Computed values

(100)-oriented orthorhombic tantalum niobium molybdenum boride Ta2NbMoB4 surface (space group Amm2, orthorhombic), TaB-terminated, with MoB beneath / r2SCAN / WF: 3.96 eV
orthorhombic NdTe2Se (space group Cmcm, orthorhombic) / r2SCAN+rVV10 / Fermi-level density of states g(EF) in the presence of SOC: 0.17 per eV per atom
Ca4AsPO (space group I4mm), C on P's site, in the growth that favours it most / r2SCAN with HSE06 band edges / defect formation energy at mid-gap: 2.34 eV
FeAlSi2 (space group Cmcm), (111) surface, ending in Si over Al / r2SCAN / shift of the outer Si atoms toward the vacuum, relative to the slab midplane: -0.24 Å
orthorhombic scandium indium sulfide ScInS3 (space group Cmc21, orthorhombic), vanadium atom occupying a Sc lattice site / r2SCAN+rVV10 with HSE06 band edges / zero-phonon line for hole capture in charge state -1: 1.46 eV / lattice reorganization energy λ (h⁺ capture, initial q = -1): 0.27 eV / mean energy of the phonons coupled to hole capture by a centre of charge -1: 35 meV / lower-bound estimate of the Huang–Rhys parameter S for hole trapping in charge state -1: 7.7 / classical barrier for nonradiative hole capture in charge state -1: 1.32 eV / peak emission energy Eem for hole capture at charge -1 (if radiative): 1.19 eV
cubic TaFeRu2 intermetallic (space group Fm-3m, cubic), (111) slab, terminated by half a plane of Fe, with Ru beneath / r2SCAN / shift of the outer Fe atoms toward the vacuum, relative to the slab midplane: -0.17 Å
(11-20)-oriented hexagonal Ba12Cl5F19 surface (space group P-62m, hexagonal), terminated by 2 F, with 2 Cl beneath, from the bulk band edges / HSE06 / electron affinity χ: 0.61 eV
andalusite (Al2SiO5), Al-on-Si antisite (Al_{Si}), at the allowed chemical potentials that minimize its formation energy / r2SCAN with HSE06 band edges / defect formation energy ΔHD,q (q = +1, EF = EV): 1.27 eV / defect formation energy ΔHD,q (q = 0, EF = EV): 1.44 eV / defect formation energy ΔHD,q (q = -1, EF = EV): 3.46 eV
2H-MoSeS (space group P63mc), N on S's site, in the growth that favours it most / r2SCAN+rVV10 with HSE06 band edges / defect formation energy ΔHD,q (q = 0, EF = EV): 1.65 eV / defect formation energy ΔHD,q (q = -1, EF = EV): 1.97 eV
(100)-oriented cubic silver zinc fluoride Ag2Zn2F7 surface (space group Fd-3m, cubic), terminated by Ag (out of Ag2Zn2), with 4 F (out of 5 F) and F beneath / r2SCAN / WF: 6.47 eV
hexagonal strontium niobium oxide SrNb4O11 (space group P6322, hexagonal), neutral Nb vacancy (V_{Nb}), 6g (0.64, 0, 0), niobium-rich growth / r2SCAN / energy of formation: 13.70 eV
TaIr (space group Pmma), (101) surface, ending in Ir over Ta / r2SCAN / shift of the outer Ir atoms toward the vacuum, relative to the slab midplane: -0.18 Å